When IrI₂(ads) → IrI(ads) + I(ads) on IrAl(110) with mixed Al/Ir termination is calculated with rev-vdW-DF2 (remark: this method missed its lab check), the activation energy from the adsorbed reactant is 0.64 eV.
When the SnCl₃ + rearranged NSi₂H₆⁺ + 2e⁻ channel in the electron ionization of gas-phase SnCl₃(NSi₂H₆) is calculated with ωB97M-V//ωB97X-D3(BJ) (remark: not checked against measurements), the thermodynamic energy threshold E_thr at 0 K is 9.05 eV.
We ran LC-ωPBE-D3(BJ)/SMD//B3LYP-D4 with no outer waters on the aqueous conversion of [Cu(C4H13N3)(H2O)]⁺ (roughly tetrahedral, singlet, ligand bound by 3 amine N) to [Cu(C4H13N3)]⁺ (T-shaped, singlet, ligand bound by 3 amine N) (balanced by liquid water; ligand, in any protonation state: diethylenetriamine) (remark: not checked against measurements) and found that its ΔG⦵ at 25 °C is -9.4 kJ/mol.
We ran RPBE on rescaled rev-vdW-DF2 geometries on atomic P on the stepped Mo(321) surface (1.8 P atoms/nm², most stable site) (remark: the same calculation in rev-vdW-DF2 missed its lab check on pure metals) and found that its P adsorbate formation energy relative to PH₃(g) less 3/2 H₂(g) (negative means exothermic) is -2.27 eV.
We ran ωB97M-V/SMD//B3LYP-D4 with no outer waters on the [W(OH)₂(H₂O)₄]2+ cation in aqueous media (triplet state, octahedral geometry) and found that its IAO partial charge of W is 1.81 e, its mean IAO fragment charge per aquo ligand is 0.23 e, its mean q_IAO per OH ligand is -0.37 e, its partial charge on the most positive H atom from intrinsic atomic orbital analysis is 0.458 e and its spin population at the W center is 1.89.
We ran rev-vdW-DF2 on As on S's site in free-standing monolayer 2H-MoS2 and found that its stable charge state at midgap Fermi level is -1 e.
We ran ωB97M-V//r2SCAN+rVV10 on Hf(NEt2)4 adsorbed on β-Si3N4(0001) with 6.0 F and 6.0 NH per nm² (0.67 intact molecules per nm²) (remark: not checked against measurements) and found that its adsorption energy, defined as E(adsorbate/surface) − E(surface) − E(free adsorbate) is -0.96 eV.
When the reaction cyclo[CH2CH2CH2CH2CH]* → cyclo[CH2CH2CH2CHCH]* + H* on N/Ti-terminated TiN(100) is calculated with optB88-vdW//rev-vdW-DF2 (remark: the same calculation in rev-vdW-DF2 missed its lab check), the activation energy from the adsorbed reactant is 1.08 eV.
We ran ωB97X-D3(BJ) on ZrCl₄ + Al(C₂H₅)₃ → Zr(C₂H₅)Cl₃ + Al(C₂H₅)₂Cl (gas-phase ligand exchange) and found that its length of the first reactant's zirconium–chlorine bond undergoing reaction is 2.31 Å, its Mayer bond order of the reacting Zr-Cl bond in the first reactant is 1.12, its q(Zr) (Hirshfeld, reactant 1) is 0.63 e, its Al–C interatomic distance for the bond undergoing reaction in the second reactant is 1.96 Å, its MBO(Al–C) for the reacting bond in the second reactant is 1.03 and its q_Hirshfeld(Al) in reactant 2 is 0.57 e.
We ran r2SCAN + a Boltzmann size-effect model on AgCa [No. 63] ((001) single crystal, transport along [100], fully diffuse surface scattering (p = 0)) (remark: not checked against measurements; its bulk resistivity comes from a calculation that missed its lab check) and found that its resistivity of a 5 nm wide square wire at 295 K is 37.9 μΩ-cm, its resistivity of a 10 nm wide square wire at 295 K is 26.6 μΩ-cm and its resistivity of a 20 nm wide square wire at 295 K is 20.7 μΩ-cm.
When the reaction [CH3O3S]* + Ru(EtCp)2 → EtCp* + [CH3O3S]Ru(EtCp)* (Ru(EtCp)2 = bis(ethylcyclopentadienyl)ruthenium) at a full inhibitor layer of methanesulfonic acid (bound by MeSO3H → CH3SO3* + ½ H2; 5.7 per nm²) on clean Ru(0001) (surface cell area 1.57 nm², p = 10 Pa) is calculated with transition-state theory on rev-vdW-DF2//r2SCAN+rVV10 (remark: not checked against measurements; a surface atom is drawn up, over an unknown barrier; an inhibitor lifts off the surface, over an unknown barrier; from a constrained structure, not a true saddle; includes a rearrangement of the surface; its electronic state is in doubt; the final products' energy is unknown; with estimated vibrations), the lg(r_net / s⁻¹) per site, competing pathways excluded, T = 150 °C is -81.2, the lg(r_net / s⁻¹) per site, competing pathways excluded, T = 250 °C is -66.0 and the lg(r_net / s⁻¹) per site, competing pathways excluded, T = 350 °C is -55.6.
We ran HSE06 at r2SCAN's lattice on Sb on Si's site next to interstitial C in diamond cubic Si [Fd-3m] (charge 0, Cs symmetry, local vibrational mode: the highest of 3) and found that its harmonic frequency calculated in the 64-atom host supercell with one k-point is 1050 cm^-1.